Simulation summary

Formula; Space group; Case; Functional; Remark; Result
Cl/Si(111); -; "reaction P(SiH3)3(g) + Cl* → P(SiH3)2* + SiH3Cl(g) (exchange with a surface group; the two bonds swap partners) at a surface Si atom, in-plane supercell area of 1.15 nm²"; transition-state theory on RPBE//r²SCAN+rVV10; not checked against measurements; "base-10 logarithm of the forward reaction rate (s⁻¹ per vacant site) for the gaseous reactant at 1 Torr and 400 °C -36.5; base-10 logarithm of the forward reaction rate (s⁻¹ per vacant site) for the gaseous reactant at 1 Torr and 600 °C -28.6; base-10 logarithm of the forward reaction rate (s⁻¹ per vacant site) for the gaseous reactant at 1 Torr and 800 °C -23.6; base-10 logarithm of the forward reaction rate (s⁻¹ per vacant site) for the gaseous reactant at 1 Torr and 1000 °C -20.1"
gas-phase reaction GaCl2(NEtMe) → GaCl2 + NEtMe; -; -; a collision-limit estimate on ωB97M-V//PBE0-D3(BJ); not checked against measurements; "log10 of an upper bound on the high-pressure rate constant in s⁻¹ at 200 °C -14.0; log10 of an upper bound on the high-pressure rate constant in s⁻¹ at 300 °C -8.1; log10 of an upper bound on the high-pressure rate constant in s⁻¹ at 400 °C -4.0"
m-hafnia; -; Ru_Hf defect, charge -1, spin 1/2, about C1 symmetry, nucleus: O with 1 Ru at 2.00 Å and 2 Hf at 2.04 to 2.06 Å, 2.0 Å from the atom with the most spin; PBEsol on HSE06 geometries; -; "¹⁷O hyperfine coupling (Axx + Ayy + Azz)/3 -0.73 MHz; axial component of the ¹⁷O hyperfine tensor, (A∥ − A_iso)/2 -5.51 MHz; oxygen-17 quadrupole coupling constant (QCC) -3.61 MHz; net unpaired spin inside the atomic Voronoi polyhedron 0.030 electrons"
clean Cu₂O(111) surface; -; ordered monolayer of the phosphonic acid C10H6F17O3P (R-PO(OH)2 → RPO3H* + H*, R = 1H,1H,2H,2H-perfluorodecyl, H* on a surface anion), 2.15 × 10¹⁴ molecules/cm², 2 per cell; BEEF-vdW on rev-vdW-DF2 geometries; "this kind of calculation missed its lab check; such changes were mostly too negative; a non-stoichiometric surface may be more stable; a proton has passed between the heads, so the equation gives their average form; includes a rearrangement of the surface"; coating-induced vacuum level shift without band bending 0.32 eV
gaseous NiH2; -; name: nickel dihydride; binary-encounter-Bethe (BEB) theory on Hartree-Fock orbitals with an ωB97M-V threshold; "not checked against measurements; its ionization threshold is unsure; Hartree-Fock's electronic state may differ from DFT's; a ground state's spin is unsure"; "k_ion (Maxwellian electrons, kBT = 2 eV) 1.4e-16 m³/s; k_ion (Maxwellian electrons, kBT = 3 eV) 1.1e-15 m³/s; k_ion (Maxwellian electrons, kBT = 5 eV) 6.8e-15 m³/s; k_ion (Maxwellian electrons, kBT = 10 eV) 3.2e-14 m³/s"
formation of 2 phosphorus adatoms from adsorbed P2 on silicon-terminated IrSi(011) in the b < a < c cell setting; -; -; rev-vdW-DF2; not checked against measurements; ΔE of reaction with adsorbates at infinite separation 0.57 eV
polar orthorhombic (Pca21) ZrO₂ with Be on 3.12% of the cation sites and compensating vacancies on 1.56% of the O sites; -; (111) film, -2% epitaxial strain, one Zr₃₁BeO₆₃ SQS supercell; DFT (LDA); not checked against measurements; "tr(ε^S)/3 (static, relative) 23.4; out-of-plane static dielectric constant at fixed strain 25.1; mean optical dielectric constant 5.43; static k value along the long a-axis at fixed strain 20.1; ε22(0), electronic plus ionic, at fixed strain 24.7; clamped static relative permittivity along the polar axis c 25.4"
alpha-quartz silicon dioxide; P3₂21, No. 154; C_Si–Oᵢ center, charge -1, spin 1/2, about C1 symmetry, nucleus: Si with 5 O at 1.64 to 1.84 Å, 1.64 Å from the atom with the most spin; hybrid DFT (HSE06); "this charge is never the stable one; the isotropic part lacks core polarization"; "isotropic hyperfine constant a(²⁹Si) 47.2 MHz; A_dip(²⁹Si) (A∥ = A_iso + 2A_dip) -1.11 MHz"